Crystal & Space group & Functional & Density ρ [g cm⁻³] & Energy relative to competing phases [meV/atom] & E$_{coh}$ [eV atom⁻¹] & Density of states at the Fermi level [per eV per atom] \\
\hline
Pa$_6$Cs$_2$As$_9$ & P-31m & DFT-PBE & 7.14 & 89 & 4.94 & 1.08 \\